AuAg3 (Pnma) by rMS-RPBEl → density of states within about 0.4 eV of the Fermi level 0.252 states/eV per atom
Sc₃Pd₂Al₃Si (P31m), neutral Pd-on-Sc antisite defect (Pd_Sc), 54-atom cell by r²SCAN+D3(BJ)-ATM → density of states within about 0.4 eV of the Fermi level 0.412 states/eV per atom
Pd₂PtAgO₆ (Cmmm) by DFT-r2SCAN → density of states within about 0.4 eV of the Fermi level 0.364 states/eV per atom, energy of mixing from Pt3AgO6 and Pd3AgO6 in the Cmmm structure 9.775 meV/atom
NpAu₂Si₂ (I4/mmm) by HISS → density of states within about 0.4 eV of the Fermi level 0.481 states/eV per atom, spin polarisation near the Fermi level 64.80 %, largest spin moment on one atom 3.593 μB
Mg₃In₂Sn₃ (P1̄) by BEEF-vdW → density of states within about 0.4 eV of the Fermi level 0.441 states/eV per atom
Sc₂AuAl₃ (R3̄m), In-on-Au substitution (In_Au), 1 in 8 by r²SCAN+SOC → density of states within about 0.4 eV of the Fermi level 0.640 states/eV per atom
Hf₂VPd₂Ni₂As₄ (Pm), Zn-on-Pd substitution (Zn_Pd) (10-fold site), 1 in 6 by DFT-PBEsol → density of states within about 0.4 eV of the Fermi level 0.492 states/eV per atom, spin polarisation near the Fermi level 21.57 %, net spin moment of the cell 3.707 μB, largest spin moment on one atom 1.284 μB
Ca₂Pd₆Si (R3̄m), Ge-on-Si substitution (Ge_Si), 1 in 4 by HSE12 → density of states within about 0.4 eV of the Fermi level 0.185 states/eV per atom
KHg₄Bi₃ (P4/mmm) by DFT-HSE06 → density of states within about 0.4 eV of the Fermi level 0.297 states/eV per atom
zinc-blende MnN (F-43m), Co substituting for Mn, 1 in 16 by DFT-PBEsol (remark: doubtful: the average over energy may be far from the value at the Fermi level itself, and can even change the other way) → density of states within about 0.4 eV of the Fermi level 0.900 states/eV per atom
MnFe₆Co (I4/mmm) by DFT-r2SCAN → density of states within about 0.4 eV of the Fermi level 0.703 states/eV per atom, spin polarisation near the Fermi level -58.46 %, largest spin moment on one atom 3.316 μB
Pd₂CuAl (I4/mmm), Fe-on-Pd substitution (Fe_Pd), 25% Fe by DFT-PBEsol → density of states within about 0.4 eV of the Fermi level 0.554 states/eV per atom, spin polarisation near the Fermi level -50.54 %, net spin moment of the cell 2.052 μB, largest spin moment on one atom 2.226 μB
HfFeCo4 (F-43m), Au substituting for Co, 1 in 16 by HSE03 (remark: doubtful: the cells may be in different spin or electronic states, so their differences needn't come from the stated change) → density of states within about 0.4 eV of the Fermi level 0.427 states/eV per atom, spin polarisation near the Fermi level -18.27 %, net spin moment of the cell 38.02 μB
Hf₃VC₄ (Pm3̄m), Ti-on-Hf substitution (Ti_Hf), 1 in 12 by HSE03 → density of states within about 0.4 eV of the Fermi level 0.261 states/eV per atom
V7W2Mo2 (C2/m) by DFT-HSE06 → density of states within about 0.4 eV of the Fermi level 0.895 states/eV per atom
NbIr₃ (Pm3̄m), Ag-on-Nb substitution (Ag_Nb), 25% Ag by HSEsol → density of states within about 0.4 eV of the Fermi level 0.499 states/eV per atom
MgTi5Ni6 (C2/m) by MN12-L → density of states within about 0.4 eV of the Fermi level 0.919 states/eV per atom
SrAuAl₄Ge₂ (R3̄m) by vdW-DF3-opt2 → density of states within about 0.4 eV of the Fermi level 0.200 states/eV per atom
Ta₃NbV₂C₆ (P4mm) by DFT (LDA) → density of states within about 0.4 eV of the Fermi level 0.452 states/eV per atom
HfTa₂C₂ (Immm) by MS-PBEl → density of states within about 0.4 eV of the Fermi level 0.305 states/eV per atom
YbRh2 (Fd-3m), Ir substituting for Rh, 1 in 16 by SCAN+rVV10 (remark: 4f moments left out) → density of states within about 0.4 eV of the Fermi level 0.908 states/eV per atom, spin polarisation near the Fermi level -9.56 %, largest spin moment on one atom 0.192 μB
Sc₅TeSe₅ (P1̄), neutral vacancy on the Se sublattice (V_Se) (site 1 of 3), 33-atom cell by DFT-r2SCAN → density of states within about 0.4 eV of the Fermi level 0.565 states/eV per atom
Y9In3O2 (P-3m1), Pb substituting for In (site 1 of 2), 1 in 6 by DFT (LDA) → density of states within about 0.4 eV of the Fermi level 0.813 states/eV per atom
LiVO2 (I41/amd), neutral O interstitial, 32-atom cell by r²SCAN+D3(BJ) → density of states within about 0.4 eV of the Fermi level 0.249 states/eV per atom, net spin moment of the cell 0.013 μB, largest spin moment on one atom 1.501 μB